Simulation summary

Task: estimate the EAM (force field) result for Fe2CoNi5 (space group P2/m, #10).
Answer: polycrystalline transverse sound velocity 2.776 km/s and elastic-constant Debye temperature T_D 414.7 K

Task: estimate the PET-MAD-S 1.6 (machine-learned potential) result for Ba2Sr2ZnCd (space group Amm2, #38).
Answer: polycrystalline transverse sound velocity 1.553 km/s and elastic-constant Debye temperature T_D 147.4 K

Task: estimate the AM05 result for KLi2F3 (space group Immm, #71).
Answer: polycrystalline transverse sound velocity 3.430 km/s and elastic-constant Debye temperature T_D 498.5 K

Q: What does SevenNet-l3i5 (machine-learned potential) give for Y3LuCo4 (space group Cm, #8)?
A: The polycrystalline transverse sound velocity is 1.385 km/s and the elastic-constant Debye temperature T_D is 172.8 K.

Task: estimate the HSE06 hybrid DFT result for AgAuAlAsS4 (space group P1) (remark: doubtful: it relaxed to a cell whose proportions differ from the given one's by over 8%).
Answer: polycrystalline transverse sound velocity 1.481 km/s and elastic-constant Debye temperature T_D 171.8 K

Q: What does PET-MAD-S 1.6 (machine-learned potential) give for Ba3HfTi2P6 (space group C2/m, #12)?
A: The polycrystalline transverse sound velocity is 3.109 km/s and the elastic-constant Debye temperature T_D is 358.1 K.

Q: What does optPBE-vdW give for BeHg3S2Se2 (space group Fmm2, #42)?
A: The polycrystalline transverse sound velocity is 1.619 km/s and the elastic-constant Debye temperature T_D is 184.5 K.

Task: estimate the MACE-MPA-0 (machine-learned potential) result for Gd2CoIr5Pt4 (space group Immm, #71).
Answer: polycrystalline transverse sound velocity 2.146 km/s and elastic-constant Debye temperature T_D 275.7 K

Task: estimate the PET-MAD-S 1.6 (machine-learned potential) result for TaNbAsP (space group Cm, #8).
Answer: polycrystalline transverse sound velocity 3.217 km/s and elastic-constant Debye temperature T_D 416.2 K

Q: What does DFT (PBEsol) give for CsZn4P2As (space group P4/mmm)?
A: The polycrystalline transverse sound velocity is 2.209 km/s and the elastic-constant Debye temperature T_D is 263.3 K.

Experiment gives TiO2 (phase not stated) a transverse speed of sound of 5.13 km/s (298 K). Experiment gives TiO2 (rutile, P42/mnm) a Debye temperature of 780.1 K (298 K, from elastic constants, Hill average of single-crystal elastic constants, ultrasonic pulse).
Q: What does DFT (PBEsol) give for titania(B) (space group C2/m, #12)?
A: The polycrystalline transverse sound velocity is 4.145 km/s and the elastic-constant Debye temperature T_D is 608.7 K.

Task: estimate the PET-MAD-S 1.6+D3(BJ) (machine-learned potential) result for CsRbLi4AsP (space group Pmm2, #25).
Answer: polycrystalline transverse sound velocity 2.232 km/s and elastic-constant Debye temperature T_D 253.7 K

Task: estimate the DFT (PBEsol) result for MgCdZnTe3 (space group Imm2).
Answer: polycrystalline transverse sound velocity 1.730 km/s and elastic-constant Debye temperature T_D 182.6 K

Task: estimate the PET-OMat-S (machine-learned potential) result for Al6C3Te2S (space group C2).
Answer: polycrystalline transverse sound velocity 3.723 km/s and elastic-constant Debye temperature T_D 471.3 K

Q: What does HSEsol give for Cd3PbSe4 (space group Pm-3m, #221)?
A: The polycrystalline transverse sound velocity is 2.027 km/s and the elastic-constant Debye temperature T_D is 234.7 K.

Task: estimate the PET-MAD-S 1.6 (machine-learned potential) result for Mg4Ga2AsPN8 (space group Pm, #6).
Answer: polycrystalline transverse sound velocity 4.586 km/s and elastic-constant Debye temperature T_D 674.9 K

Q: What does Stillinger-Weber (force field) give for Cd6Te3S2Se (space group Cm, #8)?
A: The polycrystalline transverse sound velocity is 2.170 km/s and the elastic-constant Debye temperature T_D is 232.4 K.

Task: estimate the Stillinger-Weber (force field) result for ZnCdHg3STe4 (space group Cm, #8).
Answer: polycrystalline transverse sound velocity 1.571 km/s and elastic-constant Debye temperature T_D 167.6 K

Q: What does DFT (PBEsol) give for GaIn3As2PSb (space group Pm)?
A: The polycrystalline transverse sound velocity is 2.224 km/s and the elastic-constant Debye temperature T_D is 244.4 K.

Q: What does DFT (PBEsol) give for Al3P2As (space group P3m1, #156)?
A: The polycrystalline transverse sound velocity is 3.928 km/s and the elastic-constant Debye temperature T_D is 470.2 K.

Q: What does PET-MAD-S 1.6 (machine-learned potential) give for Sc2InAlGaN5 (space group Cm, #8)?
A: The polycrystalline transverse sound velocity is 4.526 km/s and the elastic-constant Debye temperature T_D is 682.2 K.

Q: What does MACE-MPA-0+D3(BJ) (machine-learned potential) give for AlInB2PAs3 (space group Cm)?
A: The polycrystalline transverse sound velocity is 2.484 km/s and the elastic-constant Debye temperature T_D is 314.1 K.

Q: What does DFT (PBEsol) give for Li2TaNbO6 (space group R3, #146)?
A: The polycrystalline transverse sound velocity is 3.616 km/s and the elastic-constant Debye temperature T_D is 544.8 K.

Task: estimate the r2SCAN meta-GGA result for Li2TeS3 (space group Cc, #9) (remark: doubtful: it relaxed to a cell whose proportions differ from the given one's by over 8%).
Answer: polycrystalline transverse sound velocity 2.042 km/s and elastic-constant Debye temperature T_D 240.7 K